Within HSE06+rVV10 on r²SCAN+rVV10 geometries, single Sn atom on freestanding InSe monolayer with one Se vacancy in the top Se layer (remark: the same calculation in r2SCAN+rVV10 missed its lab check) is found to have an E_bind at the most favourable binding site, free-atom reference, positive when bound of 3.30 eV, a saddle-point energy for passing through, measured from the free-atom limit of -0.38 eV, a ΔE_min (ref. adatom on pristine sheet) of -1.99 eV and a saddle-point energy for permeation through the sheet, relative to an adatom on the pristine sheet of 0.93 eV.

MoOCl4 adsorbed on a full inhibitor layer of pyridine (bound by pyridine → C5H4N* + ½ H2; 4.7 per nm²), less one molecule per cell, on bare W(110) (1.48 nm² cell, gas at 10 Pa) was studied in transition-state theory on optB88-vdW//r²SCAN+rVV10 (remark: not checked against measurements; the inhibitors move aside, over an unknown barrier; with estimated vibrations), where its log10 θ_eq of the intact molecule at 400 °C, neglecting reactions equals 0.0.

Within r²SCAN on r²SCAN+rVV10 geometries, an O atom (in C6H15O3Si; bonded to C and Si, and to Mo of the surface) of reacted Si(OEt)4 (split into C6H15O3Si (on Mo and O) and C2H5O (on Mo)) on Mo(110), with half a layer of O in threefold hollows (2×1) (coverage 0.89 per nm²) (remark: other products may be lower) is found to have an O Bader charge (ground state) of -1.38 e, a Bader charge of O with the core hole (hole charge included) of -0.82 e and a Bader electrons gained by the adsorbate upon core-hole creation (overestimates the charge transfer) of 0.32.

The I_2 stacking fault on (0001) in hexagonal GaN (P6₃mc, No. 186) (ε_zz = +3% (z ∥ plane normal), enthalpy at the corresponding fixed σ_zz) was studied in DFT-r2SCAN, where its normal displacement across the fault (positive for expansion) equals 0.008 Å and its electron potential-energy step across the fault, towards the cation face equals -0.132 eV.

the reaction Mo(N(CH3)2)4(g) + 2/3 Si3H8(g) → MoSi2(s) + 4 CH3NCH2(g) + 14/3 H2(g) was studied in RPBE//rev-vdW-DF2 (remark: this method missed its lab check, putting depositions too far uphill), where its ZPE-uncorrected reaction energy (electronic energies only) equals 0.81 eV, its reaction free energy at 200 °C with each gas at 1 bar equals -4.29 eV, its reaction free energy at 300 °C with each gas at 1 bar equals -5.19 eV and its reaction free energy at 400 °C with each gas at 1 bar equals -6.10 eV.

Within DFT-HSE06, the oxygen-vacancy pair (O_N–Va_Al) in wurtzite AlN (charge 0, spin 1, about Cs symmetry, nucleus: Al with 4 N at 1.88 to 1.89 Å, 1.88 Å from the atom with the most spin, mean of 2 alike) is found to have a ²⁷Al C_Q of 3.14 MHz, an EFG asymmetry (V_xx − V_yy)/V_zz of 0.54, an atomic spin population (Voronoi partitioning) of 0.004 electrons, a spin-up minus spin-down s occupation in the atom's PAW sphere of -0.003 electrons, a N_p↑ − N_p↓ in the atom's PAW sphere of -0.003 electrons and a d-orbital spin population in the atom's PAW sphere of 0.005 electrons.

Within r²SCAN+rVV10, a free-standing (010) slab of polar orthorhombic (Pca21) HfO₂ with 6 cation layers (bulk P along [001], 2 surface oxygen per face per 26 Å² cell replaced, each by 2 fluorine atoms) (remark: not checked against measurements) is found to have a CN_eff (cation layer 1 from the surface, two-face average) of 6.7, a CN_eff (cation layer 2 from the surface, two-face average) of 6.5 and a CN_eff (cation layer 3 from the surface, two-face average) of 6.7.

Within rev-vdW-DF2//r²SCAN+rVV10, the reaction Cr* + WF6(g) → [1 W in Cr's place, with 3 F adsorbed]* + CrF3(g) at a top Cr atom (originally bonded to 5 O) on adsorbate-free Cr₂O₃(011̄2) (1.32 nm² surface cell) (remark: not checked against measurements) is found to have a ΔE_rxn of the conversion of 0.39 eV.

An In atom (neighbours O at 2.13, 2.13, 2.20, 2.23 and 2.34 Å; H at 1.84 Å; nearest metal Ga at 3.03 Å; 1.84 Å from the defect) at interstitial H (charge -1; as H on metal; nearest metals In at 1.8 Å, Ga at 2.1 Å, Ga at 3.1 Å, Ga at 3.4 Å and Ga at 3.7 Å) in a-InGaO (In:Ga = 1:2) was studied in LAK ΔSCF on r²SCAN geometries (remark: not checked against measurements; a learned potential made the glass; usually not the lowest form at this charge; without the cell's charged background, about 0.2 eV higher per unit of positive charge), where its core-electron binding energy shift ΔCEBE of In 3d from the In mean in the defect-free film equals -0.75 eV.

Within TASK on r²SCAN geometries, the P42/mnm phase of SnO₂ containing 1.1×10²¹ lead atoms per cm³ in place of 4.17% of its tin atoms (neutral dopants in a periodic supercell, undoped r2SCAN lattice parameters, without SOC) (remark: not checked against measurements) is found to have a CB velocity ratio (doped/undoped, corrected for zone folding, at the E_F expected for 1 e⁻ per dopant) of 0.90, a conduction-band unfolding weight at the nominal Fermi energy for one electron per impurity of 59 %, a relative Pb weight in conduction-band states at the one-electron-per-dopant filling level of 26 % and a replaced-atom character of the undoped conduction band at the energy corresponding to a filling of one electron per dopant of 2.3 %.

Selenium at the oxygen position in corundum (Al₂O₃) was studied in r²SCAN with HSE06 band edges (remark: the host's gap may be too narrow), where its (+/0) donor level above the valence band equals 2.54 eV and its (+/0) donor level below the conduction band equals 5.57 eV.

Within r²SCAN-D4//PBE0-D3(BJ), the gas-phase reaction SiH2I2 → SiHI + HI is found to have a reaction enthalpy ΔH_r at T = 298 K of 266.3 kJ mol⁻¹.

An O atom (bonded to 2 In and 2 Ga; 2.80 Å from the defect) at interstitial H (charge -1; as a hydroxyl; nearest metals Ga at 2.3 Å, Ga at 2.6 Å, In at 2.9 Å, Ga at 2.9 Å and Zn at 3.0 Å) in amorphous InGaZnO4 (cooled at 270 K/ps) was studied in DFT-r2SCAN (remark: not checked against measurements; a learned potential made the glass; metals trap two of the electrons, and in HSE06 such forms are almost never as stable as charge +1; includes a lasting rearrangement of the glass; without the cell's charged background, about 0.2 eV higher per unit of positive charge; with the core hole its sign may differ), where its O 1s binding energy shift in the initial-state approximation, relative to the O mean in the pristine film equals -0.15 eV and its initial-state O 1s core-level binding energy shift relative to the same atom in the defect-free structure equals -0.16 eV.

Bi on C's site in C (Fd-3m) was studied in DFT-HSE06 (remark: spin-orbit coupling matters here, and is left out; not converged with the cell's size; a charge may not be stable; the host's gap may be too narrow; this method missed its lab check), where its (0/-) acceptor level above the valence band equals 5.29 eV and its (0/-) acceptor level below the conduction band equals 0.01 eV.

Interstitial copper at a (110) antiphase domain boundary in cubic GaSb (F4̄3m, No. 216) (q = +1, with respect to the lowest-energy site in the bulk) was studied in r²SCAN (VASP) (remark: not checked against measurements), where its relative energy of the site adjacent to 3 Ga and 3 Sb atoms at a distance of 8.7 Å from the middle of the fault equals 0.015 eV.

an unsupported 8-cation-layer slab model of the rutile (P42/mnm) SnO₂ (100) surface (no adsorbates) was studied in r²SCAN+rVV10 (remark: the same calculation in HSE06 missed its lab check; the k-mesh can miss a band edge), where its ionisation potential from the bulk valence band maximum averaged over the two faces equals 8.38 eV.

Within optB88-vdW//rev-vdW-DF2, the step in which adsorbed Rh(CH₂CHCH₂) and adsorbed O react to give adsorbed Rh(CH₂CHCH) and adsorbed OH on Rh(111) (remark: this method puts whole depositions too far uphill) is found to have a reaction energy for separately adsorbed reactants and products of 0.16 eV.

Within r²SCAN+rVV10, SrTiO₃ (perovskite) (fully strained (001)-oriented film on SrVO₃, I4cm symmetry, pseudocubic axes a ≤ b) (remark: not checked against measurements) is found to have a lattice parameter along the a axis of 3.818 Å, a b-axis length of 3.818 Å, a unit cell parameter c of 3.986 Å, a formula unit volume V_fu of 58.11 Å3 and an average cation–anion–cation bond angle between linked octahedra of 169.9 deg.

Within DFT-HSE06, molybdenum at the tantalum position in ferroelectric TaLiO₃ (remark: a less sure level) is found to have a zero-phonon line energy E_ZPL for capture of a hole by the defect with charge 0 of 3.40 eV, a Franck–Condon shift for hole capture at charge 0 of 1.09 eV, an avg. phonon energy (h⁺ capture at q = 0) of 83 meV, a lower limit on the Huang–Rhys factor for hole capture by a center of charge 0 of 13.0, a classical hole capture barrier from the configuration coordinate diagram (initial charge 0) of 1.23 eV and an E_em (radiative h⁺ capture, initial charge 0) of 2.32 eV.

A Zn atom (with a share of the trapped electrons; neighbours O at 2.00, 2.03 and 2.24 Å; nearest metal Zn at 2.64 Å; 1.71 Å from the defect) at an O vacancy (charge 0; the missing O was bonded to 1 In and 3 Zn; nearest metals Zn at 1.5 Å, Zn at 1.7 Å, Zn at 1.7 Å, Zn at 2.7 Å and In at 3.0 Å) in amorphous In-Zn oxide (In:Zn = 1:1) was studied in DFT-r2SCAN (remark: not checked against measurements; a learned potential made the glass; it may ionize in a larger cell; includes a lasting rearrangement of the glass; with the core hole its sign may differ), where its Zn 1s binding energy shift in the initial-state approximation, relative to the Zn mean in the pristine film equals 0.69 eV and its initial-state Zn 1s core-level binding energy shift relative to the same atom in the defect-free structure equals 0.70 eV.

the gas-phase dissociative ionization e⁻ + YCl2(SMe) → YCl(SMe)⁺ + Cl + 2 e⁻ was studied in PBE0-D3(BJ)//ωB97X-D3(BJ) (remark: not checked against measurements), where its 0 K thermochemical limit for the reaction equals 11.38 eV.

An O atom (bonded to 3 Al at 1.85 to 1.86 Å; 4.0 Å into the amorphous Al2O3 from the electrode's outer plane) in a stack of amorphous Al2O3 between W(110) electrodes was studied in DFT-r2SCAN (remark: one small model of the interface; the stack has a lower, rebuilt form), where its O Bader charge (ground state) equals -1.73 e and its electron gain Δn at the core-hole site (bands within ~1 eV of E_F) equals 0.00.

Within r²SCAN-D4//ωB97X-D3(BJ), the gas-phase dissociative ionization e⁻ + TiEtCl3 → TiCl3 + C2H5⁺ + 2 e⁻ (remark: not checked against measurements) is found to have a 0 K thermochemical limit for the reaction of 10.45 eV.

Al(Me-amd)(CH₃)₂ adsorbed on Al/Co-terminated CoAl(110) (Me-amd: N,N'-dimethylacetamidinate) was studied in RPBE//rev-vdW-DF2 (remark: the same calculation in rev-vdW-DF2 missed its lab check; a bond is so stretched that an adsorbate may be little more than its pieces), where its surface binding energy of the adsorbate, E_b (negative if bound) equals 0.02 eV and its energy of formation from Al(s), CH₄(g), NH₃(g) and H₂(g) equals 5.66 eV.

LaNiGa2 (Cmmm) (r2SCAN structure, axes a < c < b) was studied in LAK, where its v_F (Fermi-surface average) equals 4.75 ×10⁵ m/s.

the gas-phase dissociation B(allyl)Me2⁻ → B(allyl)Me⁻ + CH3 was studied in ωB97M-V//ωB97X-D3(BJ) (remark: not checked against measurements; the ion is at best metastable), where its fragmentation energy at 0 K equals 1.86 eV.

the reaction AlH(CH3)2* → Al(CH3)2* + H* on Al-terminated RuAl(100) was studied in harmonic transition-state theory on RPBE//rev-vdW-DF2, where its decadic logarithm of the forward rate coefficient in s⁻¹ at 200 °C equals 3.8, its decadic logarithm of the forward rate coefficient in s⁻¹ at 300 °C equals 5.6, its decadic logarithm of the forward rate coefficient in s⁻¹ at 400 °C equals 6.8, its log₁₀(k_−1/s⁻¹), reverse step, per site with θ = 1 for each reacting adsorbate, T = 300 °C equals 11.2 and its log10 γ at 300 °C, γ = reaction probability per gas-surface collision equals -2.4.

Within a collision-limit estimate on PBE0-D3(BJ) with Lindemann falloff, the gas-phase reaction Ru(chd)(CO)3 → Ru(chd)(CO)2 + CO (chd: 1,3-cyclohexadiene) (remark: not checked against measurements) is found to have a lg(k_upper / s⁻¹) at 300 °C, 100 Pa of N₂ of 2.3.

the gas-phase dissociative ionization e⁻ + HfF2(OH) → HfF2 + OH⁺ + 2 e⁻ was studied in B2GP-PLYP-D3(BJ)//ωB97X-D3(BJ) (remark: not checked against measurements; the spin-orbit correction may lower a closed shell slightly too much), where its 0 K thermochemical limit for the reaction equals 18.50 eV.

Within ωB97M-V//ωB97X-D3(BJ), the gas-phase dissociative electron attachment e⁻ + SiCl(NMe2)3 → SiCl(NMe2)2⁻ + NMe2 (remark: not checked against measurements) is found to have a 0 K thermochemical limit for the reaction of 2.55 eV.

WCl₆ on clean Co(0001) (coverage 1.19 per nm², reacted: split into WCl4 (on Co) and 2 × Cl (on Co), 2 W-Cl bonds opened) was studied in rev-vdW-DF2 (remark: the same calculation in r2SCAN+rVV10 missed its lab check; other products may be lower), where its energy change on reactive adsorption of the gas-phase molecule (negative if exothermic) equals -5.17 eV.

Within ωB97M-V without VV10//ωB97X-D3(BJ), gaseous BCl2(AsH3) (name: (arsine)dichloroboron) is found to have a net dipole moment of 4.41 D.